| Compound | Symmetry | System | Theory | Remark | Energy of formation [eV per atom] |
|---|---|---|---|---|---|
| TlAuI6 | C2/m, #12 | - | vdW-DF2 | doubtful: it includes the strain energy of another functional's geometry | -0.5 |
| Cu2VS4 | P-42m, #111 | - | rVV10 | - | -0.6 |
| SrNiAl2 | R3m, #160 | - | PET-OMat-S (machine-learned potential) | - | -0.4 |
| Zr2Co2Al | Immm | - | HSE06 hybrid DFT | doubtful: it includes the strain energy of another functional's geometry | -0.2 |
| Zr6Al2P | P-62m, #189 | - | HSE06 hybrid DFT | doubtful: it includes the strain energy of another functional's geometry | -0.7 |
| V2CrS6 | C2/m, #12 | 2D sheet, 1 layer | r²SCAN+D3(BJ) | - | -0.9 |
| SnSi3O8 | P-4m2 | - | DFT (PBEsol) | - | -2.4 |
| ordered Cd0.8Hg0.2Se0.2Te0.8 | Imm2, #44 | - | optB88-vdW | doubtful: it includes the strain energy of another functional's geometry | -0.4 |
| HfZr2S3Se3 | R3, #146 | - | r²SCAN+D3(BJ) | - | -1.7 |
| ordered In0.875Ga0.125Te0.5Se0.5 | Pm, #6 | - | rVV10 | - | -0.4 |
| Pd2PtZn2O8 | C2/m, #12 | - | DFT (PBEsol) | - | -0.8 |
| CaSn2Se3 | C2/m, #12 | - | PBEsol+SOC | doubtful: it includes the strain energy of another functional's geometry | -0.9 |
| TaNb2C2 | R-3m, #166 | - | rev-vdW-DF2 | doubtful: it includes the strain energy of another functional's geometry | -0.7 |
| Sc2InN3 | Pmmn | - | DFT (PBEsol) | - | -1.3 |
| Hf2PtSi2 | P4/mbm, #127 | - | DFT (PBEsol) | - | -1.0 |
| Nb2Ru3Al | P4/mmm, #123 | - | BEEF-vdW | doubtful: it includes the strain energy of another functional's geometry | -0.5 |